Computed values

wurtzite zinc monosulfide by TASK -> calculated band gap 3.84 eV [expt.: band gap = 3.91 eV (2H, 2 K, gap at Gamma)]
tetragonal Al₃Ru₄Ta (P4/mmm) by LAK -> formation energy -0.83 eV/atom
monoclinic Mn₃SeO₈ (P2) by PBEsol (remark: not the ground state) -> volume 9.6 Å³/atom
hexagonal Al₃Hf₄ (P6/mmm), +3% (0001) biaxial strain by PET-OMat-S (machine-learned potential) -> volume 19.9 Å³/atom
RuBi2 (C2/m) by LDA (VWN) -> density of states within about 0.2 eV of the Fermi level 0.633 states/eV per atom
orthorhombic AuYOS (Cmme), -1% (001) biaxial strain by OFR2 -> electron effective mass 3.04 m_e
orthorhombic Ga₅PAs₃Sb (Imm2) by MS-PBEl -> electron effective mass 0.03 m_e
trigonal PdCo₄Fe (P3m1) by LDA -> magnetic moment 1.53 μB/atom
rhombohedral NiBaCl₆ (R3̄m) by WC -> median energy of the optical transitions 1.398 eV
tetragonal KRbP₆ (P4/nbm) by B3LYP -> calculated band gap 2.33 eV
tetragonal Cs₂N₃I (P4/mbm) by HSE06 -> calculated smallest direct gap 5.395 eV
Pt2NiAgCo8 (P2/m), -1% uniaxial strain along [010] by BEEF-vdW -> magnetic moment 1.25 μB/atom